compound	symmetry	system	method	result
orthorhombic Zr$_3$CN$_2$(001)	Immm, No. 71	t$_{film}$ = 9.9 Å	PBE	surface formation energy 2.36 J m⁻²
α-lithium gallate(11$\bar{2}$0)	-	t$_{film}$ = 5.8 Å	WC	VBM depth below vacuum 6.04 eV